Computed values

amorphous La22.2Si6.3Hf5.2Zr3.3O63 | r2SCAN+rVV10 (remark: a learned potential made the glass) | density: 6.101 g/cm³ | Young's modulus: 87.6 GPa | mean coordination of the cations: 6.25 | mean bond length: 2.314 Å | formation energy: -3.64 eV/atom
amorphous Hf9.6Zr9.6Ta8.9Si3.8O68.2 | r2SCAN with HSE06's shift (remark: a learned potential made the glass) | theoretical Tauc gap: 4.97 eV | refractive index at 633 nm: 2.050